Simulation summary

Formula & Space group & Functional & Result & experiment \\
\hline
TiNF & Pmmn & rev-vdW-DF2 & theoretical density 3.83 g/cc; decomposition energy (negative if stable) 75 meV atom⁻¹ & - \\
rutile-type VF$_2$ & - & r2SCAN+U & theoretical density 3.94 g/cc; decomposition energy (negative if stable) -142 meV atom⁻¹ & density = 3960 kg/m³ (tetragonal) \\
Au$_6$RhLi$_4$Ge$_6$ & Im-3m & r²SCAN & theoretical density 10.20 g/cc; cohesion energy 3.55 eV atom⁻¹; DOS at E$_F$ 0.282 per eV per atom & - \\
NaCu2O4 & I41/a & r2SCAN+U & theoretical density 4.55 g/cc; DOS at E$_F$ 0.382 per eV per atom & - \\